Task: estimate the r2SCAN-D4/SMD//B3LYP-D4 result for aqueous Ta-O scission with NH3 as the etching species (TaO(OH)2-OTaO(OH)2 cluster for Ta2O5) (3 additional explicit waters, etchant concentration 1 mol/L, via initial coordination of the entering group to the metal) (remark: this method missed its lab check; the metal has fewer neighbors than in many solids, so may react far more easily than its film; the metal may hold too few waters; ωB97M-V's barriers on metals are below measured ones; forms with a further bridge, which can be much lower, were left out).
Answer: Gibbs free energy barrier at 25 °C (largest rise from the reactants or any preceding minimum, including off-path minima) 65.9 kJ mol⁻¹ and decadic logarithm of the Eyring–Polanyi rate per bond in s⁻¹ at 25 °C with etchant at 1 mol dm⁻³ 1.2

Q: What does r2SCAN on r2SCAN+rVV10 geometries give for a Cl atom (bonded to Al) of intact adsorbed AlCl3 on hydroxylated monoclinic ZrO2(-111) surface (4.5 bridging OH/nm²) (coverage = 0.75/nm2) (remark: a bond of the surface opens)?
A: The atoms-in-molecules (AIM) charge on Cl in the ground state is -0.82 e, the Bader atomic charge q(Cl) in the core-hole final state, hole charge counted is 0.02 e and the Bader electrons gained by the adsorbate upon core-hole creation (overestimates the charge transfer) is 0.15.

Q: What does DFT-r2SCAN give for Re on Ga's site in Ga3AlP4 (P-43m) (an ordered alloy)?
A: The QTAIM charge of the Re atom with the defect in the +2 charge state is 0.73 e, the QTAIM charge of the Re atom with the defect in the +1 charge state is 0.66 e, the QTAIM charge of the Re atom with the defect in the 0 charge state is 0.56 e and the QTAIM charge of the Re atom with the defect in the -1 charge state is 0.45 e.

Task: estimate the rev-vdW-DF2 result for a single Zr adatom on bare NiSi(010), in the setting Pnma, whose b is the shortest axis (remark: the same calculation in r2SCAN+rVV10 missed its lab check on metal adatoms; the adatom is metastable, as it's lower once it enters or rearranges the surface; the thin slab distorts; the surface is metastable, as it has a lower form).
Answer: Ead, free-atom reference (negative for exothermic adsorption) -7.035 eV

Q: What does optB88-vdW//rev-vdW-DF2 give for the reaction IrCl(CO)3* → Ir(CO)3* + Cl* on Ir(111) precovered with 6.8 Cl per nm² (1.03 nm² cell) (remark: the same calculation in rev-vdW-DF2 missed its lab check on clean surfaces' barriers; the barrier may be too high, as the path starts above the reactants' lowest state; the saddle has no imaginary mode on a rigid slab)?
A: The transition-state energy relative to the adsorbed reactant is 0.63 eV, the ETS − E(gas-phase reactant) is -1.09 eV and the ΔEa,app (covered − clean), with gas-phase reference states is 2.00 eV.

Q: What does LC-ωPBE-D3(BJ)/SMD//B3LYP-D4 give for aqueous Si-O scission with H3PO4 as the etching species (Si(OH)3-OSi(OH)3 cluster for SiO2) (explicit solvation by 4 further H2O, 1 mol dm⁻³ etchant, associative mechanism as an alternative to the lowest route found) (remark: this method missed its lab check)?
A: The maximum Gibbs energy rise from the reactants or any minimum to a later transition state at 25 °C is 69.1 kJ mol⁻¹.

Q: What does r2SCAN+rVV10 give for the removal of one surface atom as SiBr4(g) on rearranged form of bare C54-TiSi2(001), after adsorbing 11.5 Br per nm² (1.57 nm² cell) (remark: not checked against measurements; a rebuilt layer, which a real surface needn't reach; an upper bound)?
A: The removal energy of the most easily removed site found, with surface species providing any ligands is 1.35 eV.

Task: estimate the CCSD(T) with measured sublimation enthalpies result for the reaction 1/2 [Cu(Me-amd)]2(g) + 3/2 N2O(g) → Cu(s) + CH3NC(CH3)NCO(g) + H2(g) + 3/2 N2(g) + 1/2 H2O(g) (Me-amd: N,N'-dimethylacetamidinate).
Answer: enthalpy of reaction at 298 K -3.47 eV

Q: What does PBEsol ΔSCF on r2SCAN+rVV10 geometries give for an Al atom (bonded to 3 C, and to O of the surface) of intact adsorbed Al(iBu)3 on hydroxylated α-Al2O3(0001) slab carrying 15.3 bridging OH groups per square nanometer of surface (coverage = 0.73/nm2) (remark: its lab check passed, but had no case like this; its calibration, in a metal, may not carry over)?
A: The EB(Al 2p3/2) (adsorbate-free surface E_vac = 0, calibrated to one experimental line) is 76.60 eV.

Task: estimate the r2SCAN+rVV10 result for a surface Ti atom (bonded to 5 O, and to Cl of the adsorbate; 0.8 Å below the adsorbate-free surface's top heavy atom; one of 2 alike) beside reacted SiCl4 (split into Cl3Si (on O and Ti) and Cl (on Ti)) on bare anatase TiO2(101) (coverage 0.86 per nm²) (remark: other products may be lower).
Answer: minimum Ti–O bond length 1.80 Å, longest Ti–O bond length 2.06 Å and Ti–Cl(ads) bond length 2.83 Å

Q: What does PBEsol ΔSCF on r2SCAN geometries give for Zr incorporated on the In sublattice paired with the O self-interstitial in bixbyite diindium trioxide (Ia-3) (charge -1, on the In site with 6 O at 2.13 to 2.23 Å, atom: Zr with 7 O at 2.02 to 2.37 Å, part of the defect) (remark: such values missed their lab check, which had only other elements)?
A: The Zr 3d XPS chemical shift vs. Zr on the In site (q = +1) is -1.03 eV.

Task: estimate the DD-RSH-CAM result for Ca on Al's site in InAl3As4 (P-43m) (an ordered alloy) (remark: not converged with the cell's size; this method missed its lab check).
Answer: (0/1-) level relative to the valence band maximum 0.31 eV and (0/1-) level's depth below the conduction band minimum 1.94 eV